Task: estimate the DFT (r2SCAN) result for GdMoO5 in P21/c, monoclinic.
Answer: valence-band hole effective mass at an angle of 18° to the reciprocal axis c* 4.3 m₀

Task: estimate the r²SCAN+rVV10 result for C15H11N3O6 in P-1, triclinic.
Answer: mh* along c 8.3 m₀ and valence-band hole effective mass at an angle of 5° to a 41 m₀

Task: estimate the DFT (r2SCAN) result for ErSb2O4Cl in P4/mmm.
Answer: hole eff. mass (ab plane) 0.68 m₀ and mh* along c 1.4 m₀

Task: estimate the r²SCAN+rVV10 result for C13H14N4S in Pc, monoclinic.
Answer: valence-band hole effective mass at an angle of 5° to a 49 m₀